Relaxed structures from a DFT study of these cases:
- P on Si's site with added H near the interface of Si4O5N2 on Si(001)
- P on Si's site near the interface of Si4O5N2 on Si(001)

They can include metastable forms and reference structures, such as a clean host or a free molecule. Learned potentials proposed many of the starting structures, and made any amorphous part.

A periodic cell (H7N22O54PSi153, charge +1, net moment 1 μB), relaxed in r2SCAN:
237
Lattice="11.5491 0 0 0 11.5491 0 -0.5436 -0.5228 28.8671" pbc="T T T"
O 10.906 7.293 0.167
O 3.307 11.328 0.326
O 0.397 11.352 0.3
Si 10.303 11.417 0.497
Si 2.195 3.555 0.647
Si 9.294 3.845 0.571
O 5.152 6.024 0.592
Si 4.949 11.254 0.622
Si 4.574 7.535 0.652
Si 5.196 3.283 0.819
Si 9.461 7.448 1.004
Si 2.273 7.587 1.01
Si 1.848 11.352 1.118
Si 9.563 1.789 1.807
O 5.553 8.07 1.842
Si 5.472 5.234 2.034
Si 1.793 5.524 2.016
Si 9.554 9.58 1.958
Si 5.491 1.458 2.132
Si 1.839 1.828 2.229
Si 9.375 5.517 2.23
Si 5.538 9.664 2.281
Si 1.822 9.422 2.374
Si 7.589 1.722 3.26
Si 11.354 1.861 3.407
Si 7.389 5.604 3.418
Si 11.404 5.558 3.422
Si 7.62 9.654 3.385
Si 3.649 5.561 3.501
Si 11.342 9.456 3.507
Si 3.701 1.726 3.625
Si 3.692 9.568 3.734
Si 7.505 3.65 4.734
Si 7.503 7.612 4.699
Si 7.588 -0.065 4.814
Si 11.36 7.5 4.804
Si 11.367 11.449 4.776
Si 3.705 3.688 4.911
Si 11.381 3.704 4.856
Si 3.704 7.514 4.867
Si 3.647 11.45 5.046
Si 9.413 7.535 6.128
Si 1.672 -0.111 6.245
Si 9.484 -0.105 6.187
Si 1.751 3.685 6.23
Si 5.651 3.673 6.211
Si 9.422 3.702 6.167
Si 1.74 7.536 6.177
Si 5.647 7.558 6.178
Si 5.665 11.429 6.214
Si 5.662 5.629 7.545
Si 9.431 5.639 7.537
Si 1.715 9.478 7.524
Si 5.628 9.485 7.543
Si 9.453 9.48 7.503
Si 1.731 1.783 7.605
Si 5.637 1.768 7.588
Si 9.464 1.788 7.573
Si 1.752 5.632 7.568
Si 3.689 1.761 8.909
Si 7.545 1.76 8.944
Si 3.708 5.634 8.9
Si 7.547 5.636 8.945
Si 11.367 5.64 8.923
Si 3.657 9.501 8.855
Si 7.548 9.493 8.903
Si 11.368 9.49 8.896
Si 11.379 1.78 8.959
Si 3.698 3.685 10.248
Si 3.671 7.6 10.233
Si -0.162 -0.165 10.313
Si 3.673 -0.163 10.265
Si 7.541 -0.164 10.322
Si -0.167 3.703 10.285
Si 7.547 3.688 10.27
Si -0.16 7.6 10.272
Si 7.548 7.591 10.277
Si 9.456 3.645 11.624
Si 1.781 3.673 11.615
Si 5.619 3.696 11.606
Si 1.775 7.557 11.649
Si 5.585 7.65 11.594
Si 9.478 7.611 11.628
Si 1.792 -0.155 11.681
Si 5.567 -0.146 11.654
Si 9.473 -0.146 11.689
Si 9.496 5.62 12.841
Si 5.553 5.695 12.842
Si 1.755 1.776 13.038
Si 5.601 1.778 12.994
Si 1.759 5.59 12.957
Si 9.469 1.764 13.073
Si 1.817 9.47 13.071
Si 5.641 9.519 13.088
Si 9.47 9.499 13.069
Si 7.53 5.783 14.035
Si -0.203 5.452 14.254
Si 3.7 5.673 14.289
Si 7.497 1.732 14.388
Si 3.699 1.842 14.372
Si -0.133 9.437 14.429
Si -0.145 1.722 14.455
P 3.752 9.454 14.475
Si 7.571 9.629 14.53
Si 7.333 3.874 15.282
Si -0.123 7.374 15.541
Si 7.547 7.55 15.59
Si 3.794 -0.096 15.693
Si 3.613 3.806 15.746
Si -0.14 -0.214 15.834
Si -0.262 3.626 15.839
Si 3.735 7.472 15.865
Si 7.647 -0.012 16.064
Si 9.063 3.861 16.754
Si 5.617 4.454 16.792
Si 9.492 7.082 16.793
Si 5.798 6.816 16.945
Si 1.672 6.886 16.95
Si 1.844 -0.162 17.032
Si 1.706 4.359 17.067
Si 5.595 -0.067 17.291
H 2.181 1.327 17.312
N 9.291 5.426 17.421
H 2.234 9.937 17.378
Si 9.704 -0.043 17.494
O 8.286 2.751 17.763
O 5.318 10.09 18.173
O 6.024 3.944 18.331
O 1.351 7.772 18.291
N 5.623 1.327 18.396
N 9.774 7.628 18.427
O 10.231 1.127 18.543
O 1.957 3.678 18.544
O 6.282 6.967 18.503
O 9.489 10.225 18.466
Si 6.882 2.585 18.59
Si 9.699 5.999 18.964
Si 9.377 8.929 19.434
Si 1.802 -0.071 19.46
O 11.132 5.436 19.471
Si 4.402 9.919 19.536
N 3.529 -0.121 19.582
O 3.402 8.639 19.579
Si 1.797 8.342 19.738
Si 4.516 1.304 19.774
Si 7.13 7.052 19.893
N 1.024 1.476 19.98
Si 1.91 3.027 20.038
N 7.783 8.659 20.004
Si 10.842 1.314 20.056
O 7.381 2.299 20.089
N 8.475 5.913 20.129
N 1.175 9.956 20.125
N 3.472 2.507 20.559
O 1.35 7.08 20.733
O 7.553 -0.312 20.792
Si 0.431 5.684 20.843
O 10.342 9.008 20.787
O 5.4 9.708 20.786
O 10.581 -0.026 20.908
O 10.12 2.494 20.904
H 6.123 6.825 20.93
O 1.315 4.277 20.978
Si 7.002 9.737 21.064
Si 7.033 1.169 21.225
Si -0.138 10.174 21.225
N 5.35 1.13 21.319
Si 8.996 5.638 21.745
N 10.731 5.854 22.041
H 2.89 0.506 22.075
Si 3.873 1.594 22.067
O 8.595 4.149 22.23
Si 9.227 2.667 22.276
O 7.97 1.645 22.45
O 8.079 6.699 22.552
O 7.298 9.269 22.596
O 0.492 10.384 22.707
Si 7.213 7.818 23.324
O 5.626 7.432 23.368
O 3.949 2.034 23.632
O 10.157 2.44 23.565
Si 10.95 6.161 23.731
H 1.201 4.679 23.772
O 10.801 7.747 24.076
Si 0.993 10.903 24.192
H 7.062 4.384 24.338
N 0.852 5.459 24.314
O 3.216 8.102 24.339
O 2.507 -0.064 24.366
O 9.629 5.537 24.457
O 0.055 0.577 24.659
Si 4.694 7.518 24.691
Si 3.578 1.04 24.914
N 7.827 7.754 24.922
Si 10.472 1.681 24.956
N 0.869 9.494 25.145
N 7.096 4.959 25.168
Si 8.372 6.089 25.324
Si 10.897 8.76 25.35
O 4.91 0.272 25.419
O 4.587 6.033 25.375
O 9.781 9.923 25.425
O 9.194 0.931 25.607
Si 2.189 8.51 25.551
N 5.37 8.624 25.823
O 10.975 2.812 25.98
Si 1.343 5.554 25.97
Si 7.051 8.836 26.038
N 7.266 10.557 26.023
O 3.025 1.96 26.123
Si 5.721 5.152 26.167
O 1.799 7.084 26.216
Si 8.893 11.02 26.242
O 2.47 4.475 26.398
Si 5.928 -0.075 26.653
O 10.867 7.922 26.727
O 2.953 9.386 26.663
N 5.092 3.676 26.791
N 8.861 6.158 26.947
Si 3.398 3.291 27.011
N 0.001 5.265 27.017
Si 4.449 9.107 27.176
O 6.488 1.304 27.297
Si -0.4 3.628 27.356
O 6.283 6.04 27.417
Si 10.45 6.516 27.43
O 7.448 8.386 27.555
O 9.224 11.011 27.834
Si 6.079 2.759 27.922
Si 7.616 6.799 27.95
N 5.098 10.545 27.881
O 0.722 2.831 28.193
O 4.375 7.895 28.226
O 9.895 3.611 28.342
O 7.433 3.451 28.473
H 1.206 7.312 28.525
N 3.19 2.984 28.726

A periodic cell (H7N22O54PSi153, charge +1, net moment 1 μB), relaxed in r2SCAN:
237
Lattice="11.5491 0 0 0 11.5491 0 -0.5436 -0.5228 28.8671" pbc="T T T"
O 10.915 7.301 0.17
O 3.305 11.34 0.317
O 0.397 11.364 0.296
Si 10.302 11.425 0.492
Si 2.2 3.56 0.645
Si 9.299 3.85 0.568
O 5.142 6.031 0.586
Si 4.569 7.544 0.647
Si 4.947 11.259 0.615
Si 5.203 3.286 0.822
Si 9.468 7.457 1.003
Si 2.268 7.602 1.002
Si 1.847 11.364 1.112
Si 9.559 1.797 1.804
O 5.544 8.078 1.842
Si 5.468 5.244 2.027
Si 1.79 5.537 2.003
Si 9.55 9.591 1.952
Si 5.486 1.462 2.133
Si 1.835 1.838 2.228
Si 9.373 5.525 2.224
Si 5.529 9.673 2.277
Si 1.816 9.435 2.369
Si 7.583 1.736 3.256
Si 11.348 1.875 3.403
Si 7.383 5.623 3.405
Si 11.402 5.575 3.411
Si 7.613 9.669 3.377
Si 3.642 5.574 3.491
Si 11.336 9.472 3.503
Si 3.695 1.739 3.623
Si 3.684 9.583 3.73
Si 7.49 3.671 4.72
Si 7.491 7.628 4.689
Si 11.357 -0.084 4.772
Si 7.578 -0.05 4.808
Si 11.373 3.725 4.845
Si 11.35 7.514 4.796
Si 3.693 3.705 4.903
Si 3.692 7.528 4.858
Si 3.635 -0.085 5.043
Si 9.408 3.737 6.146
Si 9.401 7.555 6.118
Si 1.659 -0.093 6.242
Si 5.653 -0.102 6.209
Si 9.471 -0.083 6.182
Si 1.738 3.706 6.221
Si 5.639 3.696 6.2
Si 1.729 7.552 6.169
Si 5.634 7.575 6.167
Si 9.446 1.831 7.543
Si 5.643 5.65 7.537
Si 9.41 5.664 7.534
Si 1.698 9.493 7.517
Si 5.611 9.501 7.533
Si 9.437 9.497 7.493
Si 1.713 1.807 7.596
Si 5.621 1.793 7.575
Si 1.735 5.651 7.564
Si 3.64 9.52 8.846
Si 3.672 1.792 8.897
Si 7.535 1.805 8.919
Si 11.348 1.825 8.934
Si 3.691 5.655 8.896
Si 7.522 5.665 8.942
Si 11.349 5.667 8.918
Si 7.53 9.512 8.892
Si 11.348 9.508 8.886
Si 3.651 -0.136 10.243
Si 3.651 7.621 10.228
Si 7.539 -0.122 10.275
Si 11.341 -0.123 10.266
Si -0.188 3.734 10.284
Si 3.676 3.708 10.251
Si 7.513 3.719 10.267
Si -0.181 7.622 10.273
Si 7.52 7.618 10.281
Si 1.735 -0.083 11.613
Si 5.574 -0.074 11.592
Si 1.76 3.712 11.621
Si 5.588 3.737 11.62
Si 9.426 3.666 11.611
Si 1.758 7.585 11.647
Si 9.453 7.616 11.629
Si 5.553 7.684 11.604
Si 9.447 -0.143 11.669
Si 9.468 5.627 12.85
Si 5.523 5.734 12.871
Si 1.721 1.803 13.034
Si 5.563 1.805 12.999
Si 9.431 1.77 13.035
Si 1.745 5.624 12.98
Si 1.748 9.558 12.989
Si 5.646 9.615 13.027
Si 9.441 9.5 13.069
Si 7.504 5.779 14.057
P 3.698 9.89 14.191
Si -0.227 5.435 14.257
Si 3.678 5.692 14.336
Si -0.202 1.707 14.42
Si 7.478 1.721 14.369
Si 3.655 1.892 14.393
Si -0.149 9.421 14.421
Si 7.536 9.623 14.536
Si 7.322 3.846 15.28
Si -0.132 7.35 15.545
Si 7.499 7.538 15.618
H 3.66 8.649 15.575
Si -0.199 -0.228 15.804
Si 3.723 0.003 15.768
Si -0.294 3.588 15.827
Si 3.58 3.825 15.762
Si 7.626 -0.018 16.054
Si 3.702 7.209 16.156
Si 9.052 3.843 16.753
Si 5.624 4.382 16.808
Si 9.471 7.07 16.798
Si 1.735 0.12 17.027
H 1.77 1.62 17.044
Si 5.821 6.712 17.027
Si 1.581 6.78 17.039
Si 1.642 4.308 17.094
Si 5.591 -0.082 17.294
N 9.287 5.407 17.425
Si 9.678 -0.063 17.491
O 8.298 2.723 17.766
O 5.321 10.06 18.151
O 1.283 7.802 18.291
N 5.648 1.286 18.421
O 6.027 3.885 18.352
N 9.774 7.605 18.431
O 10.241 1.095 18.537
O 9.473 10.201 18.46
Si 6.904 2.542 18.606
O 1.962 3.63 18.555
O 6.317 6.887 18.567
Si 9.713 5.977 18.967
Si 1.842 -0.1 19.383
Si 9.39 8.909 19.439
O 11.15 5.42 19.471
O 3.394 8.624 19.532
Si 4.416 9.89 19.524
N 3.559 -0.148 19.6
Si 1.79 8.335 19.729
Si 4.54 1.272 19.798
Si 7.165 7.014 19.944
Si 10.861 1.29 20.048
N 1.042 1.433 19.961
Si 1.92 2.985 20.048
N 7.806 8.627 20.025
O 7.415 2.263 20.101
N 1.186 9.958 20.088
N 8.509 5.882 20.151
N 3.486 2.476 20.571
O 1.373 7.058 20.723
O 7.56 -0.344 20.801
Si 0.453 5.66 20.844
O 10.376 8.995 20.777
O 5.412 9.661 20.771
O 10.581 -0.041 20.91
O 10.149 2.479 20.895
O 1.327 4.246 20.98
H 6.163 6.8 20.986
Si 7.011 9.707 21.07
Si 7.057 1.141 21.241
Si -0.112 10.173 21.209
N 5.375 1.117 21.343
Si 9.027 5.612 21.764
H 2.92 0.476 22.093
Si 3.89 1.574 22.082
N 10.759 5.832 22.05
O 8.621 4.123 22.244
Si 9.259 2.643 22.272
O 8.009 1.613 22.456
O 8.109 6.678 22.566
O 7.3 9.246 22.605
O 0.526 10.38 22.69
Si 7.229 7.794 23.331
O 5.642 7.403 23.374
O 3.954 2.033 23.642
O 10.196 2.425 23.557
Si 10.97 6.149 23.738
H 1.232 4.681 23.777
O 10.81 7.737 24.073
Si 1.012 10.891 24.184
N 0.872 5.454 24.323
O 3.229 8.088 24.338
O 2.523 -0.074 24.373
H 7.081 4.365 24.351
O 9.649 5.525 24.467
O 0.071 0.56 24.66
Si 4.707 7.505 24.693
Si 3.588 1.035 24.921
N 7.841 7.741 24.928
Si 10.493 1.67 24.953
N 0.881 9.481 25.133
N 7.111 4.95 25.175
Si 8.388 6.078 25.33
Si 10.908 8.752 25.345
O 4.925 0.273 25.42
O 4.597 6.024 25.384
O 9.793 9.916 25.423
Si 2.202 8.502 25.547
O 9.208 0.924 25.596
N 5.381 8.618 25.819
O 10.988 2.803 25.979
Si 1.357 5.551 25.979
Si 7.062 8.83 26.036
N 7.276 10.552 26.019
O 3.034 1.952 26.132
Si 5.734 5.143 26.172
O 1.816 7.08 26.224
Si 8.903 11.016 26.235
O 2.483 4.47 26.404
Si 5.941 -0.078 26.653
O 10.879 7.916 26.723
O 2.964 9.387 26.653
N 5.102 3.668 26.794
Si 3.408 3.285 27.015
N 0.012 5.262 27.021
N 8.873 6.152 26.954
Si 4.459 9.107 27.169
O 6.502 1.299 27.302
Si -0.391 3.623 27.354
O 6.294 6.035 27.421
Si 10.462 6.514 27.433
O 7.457 8.384 27.554
O 9.228 11.015 27.828
Si 6.088 2.753 27.924
N 5.105 10.545 27.879
Si 7.626 6.798 27.951
O 0.732 2.827 28.189
O 4.382 7.897 28.22
O 9.905 3.605 28.341
O 7.44 3.454 28.468
H 1.202 7.334 28.518
N 3.197 2.984 28.73

A periodic cell (H7N22O54PSi153, charge +2), relaxed in r2SCAN:
237
Lattice="11.5491 0 0 0 11.5491 0 -0.5436 -0.5228 28.8671" pbc="T T T"
O 10.914 7.296 0.17
O 3.31 11.331 0.325
O 0.401 11.355 0.298
Si 10.307 11.42 0.491
Si 2.199 3.556 0.65
Si 9.297 3.847 0.569
O 5.158 6.025 0.591
Si 4.952 11.255 0.62
Si 4.578 7.535 0.651
Si 5.201 3.283 0.822
Si 9.467 7.449 1.004
Si 2.276 7.588 1.004
Si 1.851 11.354 1.115
Si 9.564 1.791 1.804
O 5.551 8.07 1.847
Si 5.476 5.236 2.033
Si 1.794 5.528 2.013
Si 9.554 9.584 1.951
Si 5.492 1.458 2.133
Si 1.84 1.829 2.229
Si 9.378 5.519 2.229
Si 5.538 9.665 2.279
Si 1.822 9.422 2.368
Si 7.59 1.725 3.256
Si 11.354 1.865 3.402
Si 7.391 5.609 3.415
Si 11.406 5.563 3.418
Si 7.621 9.658 3.379
Si 3.65 5.565 3.495
Si 11.341 9.458 3.5
Si 3.702 1.729 3.622
Si 3.691 9.572 3.729
Si 7.504 3.653 4.728
Si 7.502 7.617 4.694
Si 7.588 -0.061 4.807
Si 11.358 7.504 4.799
Si 11.366 11.452 4.767
Si 3.703 3.692 4.905
Si 11.381 3.709 4.85
Si 3.701 7.518 4.861
Si 3.644 11.452 5.041
Si 9.411 7.54 6.124
Si 1.668 -0.107 6.237
Si 9.484 -0.101 6.178
Si 1.749 3.69 6.223
Si 5.649 3.678 6.204
Si 9.421 3.708 6.16
Si 1.738 7.541 6.171
Si 5.644 7.563 6.17
Si 5.662 11.432 6.206
Si 5.656 5.635 7.536
Si 9.425 5.644 7.534
Si 1.71 9.483 7.516
Si 5.624 9.489 7.534
Si 9.45 9.486 7.496
Si 1.727 1.787 7.594
Si 5.632 1.772 7.578
Si 9.465 1.793 7.559
Si 1.748 5.637 7.562
Si 3.652 9.508 8.845
Si 3.683 1.766 8.897
Si 7.545 1.764 8.925
Si 11.377 1.786 8.948
Si 3.704 5.638 8.893
Si 7.536 5.641 8.939
Si 11.364 5.644 8.917
Si 7.543 9.5 8.893
Si 11.364 9.497 8.888
Si 3.688 3.686 10.239
Si 3.668 7.608 10.221
Si -0.168 -0.158 10.304
Si 3.664 -0.156 10.254
Si 7.538 -0.153 10.306
Si -0.171 3.706 10.278
Si 7.535 3.686 10.252
Si -0.169 7.608 10.262
Si 7.543 7.6 10.27
Si 5.564 -0.117 11.633
Si 9.443 3.645 11.601
Si 1.776 3.67 11.613
Si 5.609 3.682 11.592
Si 1.769 7.566 11.633
Si 9.472 7.613 11.622
Si 5.578 7.667 11.586
Si 1.784 -0.139 11.674
Si 9.465 -0.139 11.675
Si 9.493 5.613 12.823
Si 5.573 5.69 12.8
Si 1.745 5.601 12.939
Si 1.74 1.78 13.05
Si 5.572 1.782 13.013
Si 9.44 1.773 13.052
Si 1.803 9.477 13.052
Si 9.465 9.505 13.057
Si 5.663 9.559 13.062
Si 7.529 5.768 14.021
Si -0.211 5.428 14.244
Si 3.713 5.656 14.231
Si -0.185 1.711 14.431
Si 7.481 1.734 14.386
Si 3.668 1.831 14.415
Si -0.137 9.457 14.42
P 3.762 9.54 14.45
Si 7.573 9.654 14.527
Si 7.32 3.871 15.286
Si -0.226 7.376 15.492
Si 7.543 7.555 15.548
Si 4.015 7.537 15.65
Si -0.191 -0.21 15.827
Si 3.739 -0.087 15.818
Si -0.298 3.602 15.834
Si 3.606 3.843 15.752
Si 7.632 0.002 16.072
H 2.673 7.508 16.456
Si 9.043 3.857 16.766
Si 5.616 4.447 16.81
Si 9.437 7.076 16.803
H 1.833 1.613 17.034
Si 5.876 6.795 16.967
Si 1.746 0.113 17.05
Si 1.668 4.292 17.087
Si 1.3 6.757 17.096
Si 5.601 -0.063 17.328
N 9.281 5.422 17.431
Si 9.676 -0.039 17.502
O 8.28 2.749 17.776
O 5.348 10.079 18.19
O 6.024 3.944 18.346
O 1.277 7.826 18.302
N 5.633 1.329 18.426
N 9.752 7.632 18.421
O 10.238 1.124 18.537
O 6.322 6.981 18.515
O 9.469 10.225 18.466
Si 6.885 2.585 18.618
O 1.983 3.657 18.556
Si 9.698 6.003 18.974
Si 1.841 -0.081 19.403
Si 9.378 8.935 19.445
O 11.158 5.474 19.452
O 3.391 8.644 19.514
Si 4.419 9.912 19.547
N 3.559 -0.129 19.608
Si 4.533 1.297 19.813
Si 1.794 8.362 19.757
Si 7.15 7.051 19.929
N 1.038 1.457 19.959
N 7.796 8.656 20.035
Si 10.855 1.311 20.054
O 7.39 2.304 20.113
Si 1.919 3.005 20.056
N 8.488 5.906 20.143
N 1.188 9.975 20.104
N 3.48 2.499 20.581
O 1.376 7.076 20.724
O 7.543 -0.316 20.796
O 10.376 9.008 20.77
O 5.401 9.67 20.8
O 10.579 -0.027 20.902
O 10.142 2.498 20.898
Si 0.442 5.683 20.851
H 6.12 6.81 20.936
O 1.311 4.268 20.968
Si 7.004 9.734 21.09
Si 7.047 1.169 21.249
Si -0.119 10.188 21.221
N 5.365 1.135 21.352
Si 9.008 5.635 21.765
N 10.744 5.854 22.041
H 2.905 0.5 22.095
Si 3.882 1.592 22.099
O 8.609 4.142 22.232
Si 9.254 2.665 22.28
O 8.005 1.633 22.459
O 8.085 6.709 22.543
O 7.303 9.274 22.618
O 0.518 10.391 22.697
Si 7.22 7.817 23.339
O 5.635 7.428 23.369
O 10.191 2.445 23.561
O 3.95 2.042 23.656
Si 10.961 6.159 23.739
H 1.159 4.629 23.805
O 10.813 7.745 24.075
Si 1.007 10.902 24.195
H 7.073 4.367 24.349
N 0.86 5.452 24.315
O 3.225 8.101 24.337
O 2.52 -0.066 24.374
O 9.628 5.537 24.443
O 0.066 0.574 24.655
Si 4.701 7.515 24.694
Si 3.584 1.037 24.934
N 7.837 7.748 24.93
Si 10.487 1.68 24.957
N 0.877 9.49 25.139
N 7.102 4.955 25.17
Si 8.378 6.082 25.33
O 4.921 0.273 25.425
O 4.593 6.03 25.376
Si 10.905 8.76 25.351
O 9.79 9.923 25.42
Si 2.199 8.509 25.548
O 9.203 0.93 25.594
N 5.379 8.621 25.825
O 10.986 2.811 25.981
Si 1.351 5.552 25.974
Si 7.059 8.834 26.045
N 7.275 10.555 26.024
O 3.027 1.952 26.143
Si 5.726 5.148 26.169
O 1.804 7.082 26.209
Si 8.901 11.022 26.237
O 2.477 4.471 26.399
Si 5.94 -0.076 26.658
O 10.873 7.92 26.726
O 2.96 9.383 26.662
N 5.096 3.673 26.794
Si 3.403 3.29 27.018
N 0.009 5.264 27.021
N 8.871 6.152 26.95
Si 4.456 9.107 27.176
O 6.5 1.303 27.303
Si -0.394 3.626 27.359
O 6.29 6.039 27.416
Si 10.459 6.516 27.433
O 7.457 8.383 27.56
O 9.234 11.018 27.828
Si 6.085 2.757 27.924
N 5.105 10.544 27.883
Si 7.623 6.795 27.951
O 0.727 2.829 28.197
O 4.383 7.896 28.227
O 9.899 3.609 28.341
O 7.435 3.456 28.475
H 1.21 7.315 28.519
N 3.194 2.988 28.734

A periodic cell (H7N22O54PSi153, charge +2), relaxed in r2SCAN:
237
Lattice="11.5491 0 0 0 11.5491 0 -0.5436 -0.5228 28.8671" pbc="T T T"
O 10.91 7.289 0.174
O 0.398 11.344 0.293
O 3.308 11.321 0.319
Si 10.304 11.411 0.491
Si 2.201 3.542 0.641
Si 9.295 3.839 0.578
O 5.156 6.015 0.588
Si 4.95 11.245 0.62
Si 4.574 7.525 0.651
Si 5.208 3.274 0.818
Si 9.462 7.44 1.008
Si 2.272 7.578 1.005
Si 1.848 11.343 1.111
Si 9.56 1.781 1.805
O 5.55 8.061 1.844
Si 5.473 5.226 2.032
Si 1.789 5.514 2.007
Si 9.55 9.576 1.951
Si 5.491 1.449 2.13
Si 1.837 1.818 2.223
Si 9.368 5.51 2.235
Si 5.534 9.655 2.279
Si 1.818 9.413 2.367
Si 7.587 1.714 3.257
Si 11.352 1.854 3.402
Si 7.383 5.601 3.42
Si 11.401 5.551 3.417
Si 7.617 9.649 3.38
Si 3.644 5.553 3.492
Si 11.337 9.449 3.501
Si 3.698 1.72 3.618
Si 3.686 9.562 3.728
Si 7.499 3.643 4.729
Si 7.497 7.609 4.695
Si 7.583 -0.071 4.809
Si 11.354 7.493 4.798
Si 11.362 11.442 4.769
Si 3.698 3.681 4.902
Si 11.376 3.697 4.851
Si 3.696 7.507 4.857
Si 3.64 11.444 5.039
Si 9.406 7.529 6.123
Si 9.478 -0.111 6.182
Si 1.745 3.678 6.222
Si 5.644 3.667 6.202
Si 9.415 3.696 6.162
Si 1.734 7.53 6.169
Si 5.638 7.554 6.167
Si 1.666 11.433 6.237
Si 5.657 11.424 6.206
Si 5.65 5.625 7.53
Si 9.419 5.633 7.533
Si 1.707 9.472 7.515
Si 5.617 9.479 7.532
Si 9.444 9.474 7.497
Si 1.723 1.777 7.597
Si 5.628 1.763 7.578
Si 9.455 1.782 7.566
Si 1.744 5.626 7.559
Si 3.648 9.495 8.845
Si 3.681 1.756 8.899
Si 7.532 1.756 8.936
Si 11.371 1.776 8.949
Si 3.701 5.629 8.89
Si 7.527 5.633 8.934
Si 11.36 5.635 8.913
Si 7.535 9.487 8.893
Si 11.36 9.483 8.887
Si 3.689 3.679 10.238
Si 3.663 7.595 10.222
Si -0.173 -0.17 10.301
Si 3.663 -0.168 10.253
Si 7.525 -0.17 10.311
Si -0.176 3.698 10.276
Si 7.523 3.685 10.258
Si -0.17 7.595 10.262
Si 7.53 7.587 10.268
Si 5.551 -0.153 11.649
Si 1.775 3.67 11.605
Si 5.6 3.69 11.607
Si 9.437 3.658 11.598
Si 1.768 7.546 11.636
Si 5.57 7.644 11.593
Si 9.463 7.602 11.609
Si 1.783 -0.158 11.666
Si 9.458 -0.15 11.669
Si 9.486 5.62 12.833
Si 5.546 5.69 12.84
Si 1.754 5.584 12.95
Si 1.744 1.77 13.026
Si 5.58 1.766 12.998
Si 9.43 1.776 13.028
Si 1.805 9.464 13.049
Si 9.447 9.491 13.042
Si 5.628 9.517 13.088
Si 7.522 5.78 14.032
Si -0.208 5.454 14.241
Si 3.693 5.663 14.286
Si 7.485 1.736 14.379
Si -0.189 1.757 14.395
Si 3.675 1.833 14.391
Si -0.151 9.41 14.385
P 3.726 9.434 14.487
Si 7.564 9.616 14.522
Si 7.33 3.871 15.282
Si -0.13 7.371 15.537
Si 7.544 7.542 15.59
Si -0.242 -0.207 15.729
Si 3.824 -0.136 15.729
Si -0.266 3.634 15.825
Si 3.612 3.813 15.761
Si 3.737 7.452 15.872
Si 7.652 -0.017 16.046
Si 9.069 3.859 16.743
Si 1.775 0.188 16.753
Si 5.625 4.447 16.801
Si 9.49 7.075 16.789
Si 5.805 6.809 16.955
Si 1.665 6.924 16.96
Si 1.696 4.378 17.072
Si 5.637 -0.074 17.309
H 1.852 1.579 17.258
N 9.296 5.42 17.418
Si 9.696 -0.048 17.487
O 8.315 2.739 17.761
H 1.537 11.014 18.12
O 5.365 10.081 18.186
O 6.045 3.935 18.339
O 1.364 7.896 18.264
N 5.653 1.322 18.401
N 9.79 7.618 18.422
O 10.281 1.109 18.525
O 1.944 3.647 18.536
O 6.291 6.967 18.512
O 9.519 10.217 18.461
Si 6.915 2.585 18.592
Si 9.712 5.989 18.961
Si 9.393 8.916 19.426
O 11.149 5.426 19.464
Si 4.456 9.899 19.544
N 3.576 -0.128 19.57
O 3.429 8.645 19.575
Si 1.894 -0.092 19.712
Si 4.562 1.313 19.779
Si 1.83 8.333 19.75
Si 7.147 7.043 19.9
Si 10.857 1.283 20.049
N 1.062 1.427 19.979
Si 1.937 3.023 20.034
N 7.803 8.654 20.003
O 7.414 2.286 20.088
N 8.493 5.906 20.129
N 1.227 9.948 20.224
N 3.491 2.492 20.555
O 1.386 7.049 20.697
O 7.576 -0.321 20.792
Si 0.442 5.665 20.841
O 10.373 8.982 20.774
O 5.428 9.702 20.806
O 10.588 -0.055 20.894
O 10.164 2.472 20.898
H 6.14 6.824 20.936
O 1.326 4.252 20.973
Si 7.036 9.727 21.079
Si 7.07 1.162 21.23
N 5.382 1.135 21.321
Si -0.15 10.151 21.273
Si 9.016 5.633 21.748
N 10.754 5.853 22.039
H 2.921 0.492 22.056
Si 3.907 1.591 22.076
O 8.633 4.134 22.215
Si 9.269 2.657 22.277
O 8.011 1.633 22.448
O 8.092 6.692 22.544
O 7.334 9.259 22.604
O 0.458 10.399 22.747
Si 7.231 7.806 23.333
O 5.641 7.435 23.363
O 3.958 2.022 23.633
O 10.202 2.424 23.558
Si 10.967 6.155 23.738
H 1.17 4.628 23.807
O 10.823 7.742 24.075
Si 0.995 10.904 24.233
H 7.079 4.362 24.341
N 0.865 5.447 24.318
O 3.227 8.095 24.336
O 2.515 -0.067 24.353
O 9.636 5.531 24.444
O 0.076 0.584 24.71
Si 4.706 7.509 24.689
Si 3.586 1.027 24.924
N 7.843 7.739 24.925
Si 10.477 1.681 24.972
N 7.108 4.946 25.165
N 0.88 9.485 25.159
Si 8.384 6.072 25.329
O 4.918 0.258 25.416
O 4.6 6.02 25.362
Si 10.905 8.752 25.357
O 9.793 9.919 25.417
O 9.189 0.922 25.587
Si 2.204 8.501 25.553
N 5.382 8.609 25.823
O 10.947 2.825 25.991
Si 1.354 5.546 25.978
Si 7.062 8.822 26.042
N 7.273 10.543 26.018
O 3.03 1.952 26.121
Si 5.73 5.138 26.162
O 1.809 7.076 26.213
Si 8.898 11.013 26.236
O 2.482 4.466 26.397
Si 5.938 -0.089 26.654
O 10.87 7.913 26.729
O 2.969 9.38 26.659
N 5.101 3.664 26.787
Si 3.408 3.282 27.014
N 0.014 5.261 27.026
N 8.873 6.14 26.95
Si 4.462 9.095 27.177
O 6.495 1.293 27.291
Si -0.394 3.627 27.371
O 6.291 6.031 27.409
Si 10.459 6.508 27.439
O 7.462 8.373 27.556
O 9.231 11.013 27.825
Si 6.091 2.748 27.918
N 5.108 10.534 27.882
Si 7.624 6.784 27.951
O 0.738 2.816 28.177
O 4.381 7.882 28.223
O 9.921 3.621 28.381
O 7.452 3.439 28.454
H 1.208 7.308 28.52
N 3.2 2.973 28.726
